Computed values

| formula | symmetry | system | theory | remark | relative energy E_rel (reference: I4/mmm structure) [meV/atom] |
|---|---|---|---|---|---|
| Ta2O5 | Pmmn | - | PBEsol | - | -149.8 |
| V2Se5 | Cmmm | - | PET-OMat-S (machine-learned potential) | - | -80.49 |
| Nb₂O₅ (niobium pentoxide) | Pmmn, No. 59 | - | PBEsol | - | -136.3 |
| BaO₂ (barium peroxide) | Pnma, No. 62 | - | r2SCAN | - | 23.04 |
| RbAgO | I4/mmm, No. 139 | I4̄m2 symmetry prior to optimization | r2SCAN | - | 0.00 |
| Cu (copper) | Cmcm, No. 63 | - | EAM (force field) | - | 110.5 |
| SiO2 | I41/amd | - | MACE-MPA-0 (machine-learned potential) | - | 256.3 |
| BaS₂ (barium disulfide) | Cmce, No. 64 | - | r2SCAN+D3(BJ) | - | -6.08 |
| HgI | F-43m | - | LDA | doubtful: it includes the strain energy of another functional's geometry | 355.5 |
| CsAgO | I4/mmm, No. 139 | I4̄m2 symmetry prior to optimization | B3LYP | doubtful: it includes the strain energy of another functional's geometry | 0.07 |
| CuF (copper(I) fluoride) | P6₃mc, No. 186 | - | PBEsol | - | -78.09 |
| CaC₂ (calcium carbide) | P1̄, No. 2 | P1̄ starting geometry (form 1) | WC | doubtful: it includes the strain energy of another functional's geometry | -0.28 |